Simulation summary

Task: estimate the mBEEF result for WPO5 [C2/c].
Answer: density of states within about 0.4 eV of the Fermi level 0.409 states/eV per atom

Q: What does DFT-PBEsol give for silver replacing molybdenum (Ag$_\text{Mo}$) in Mo$_{3}$Al$_{2}$C [P4$_{1}$32] (on 1 of 12 sublattice sites)?
A: The substitution energy is 1.77 eV.

Task: estimate the DFT-HSE06 result for the (010) surface of Hg3S2Se [Cc] (19.0 Å film).
Answer: electron affinity 5.11 eV

Q: What does PET-OMat-S (machine-learned potential) give for TiCr$_{2}$Te$_{5}$S [Cm] (remark: doubtful: it includes the strain energy of another functional's geometry)?
A: The formation energy is -0.45 eV/atom.

Q: What does DFT-PBEsol give for PtIn5 [C2/m]?
A: The lattice constant a is 9.922 Å, the lattice constant b is 9.934 Å and the lattice constant c is 7.415 Å.

Task: estimate the DFT-r2SCAN result for Pd$_{3}$Ag$_{13}$ [Amm2].
Answer: lattice constant a 8.207 Å, lattice constant b 7.944 Å and lattice constant c 8.221 Å

Q: What does DFT-PBEsol give for indium replacing magnesium (In$_\text{Mg}$) in MgLa$_{2}$Cu$_{4}$Si$_{3}$ [P-4m2] (on 1 of 4 sublattice sites)?
A: The density of states within about 0.4 eV of the Fermi level is 0.411 states/eV per atom.

Q: What does HSEsol give for the (101) surface of CuSn$_{4}$ [P4/nbm] (8.6 Å thick film)?
A: The work function is 4.13 eV.

Q: What does DFT-r2SCAN give for a neutral missing magnesium atom (v$_\text{Mg}$) (site 2 of 2) in ordered Mg$_{0.5}$Zn$_{0.5}$O [C222] (24 atoms per supercell, pure elements as reference)?
A: The formation energy is 8.54 eV.

Task: estimate the DFT-HSE06 result for CsC [P31m].
Answer: computed widest gap near the Fermi level 4.084 eV and computed gap between filled and empty levels 4.084 eV

Q: What does DFT-r2SCAN give for neutral selenium on the sulfur site (Se$_\text{S}$) in Zn$_{4}$SSe$_{2}$Te [I-4] (32 atoms per supercell, pure elements as reference)?
A: The formation energy is 0.20 eV.

Task: estimate the DFT-HSE06 result for the (10-10) surface of MgZn2-type KAg$_{2}$ (5.0 Å thick film).
Answer: computed band gap 0.00 eV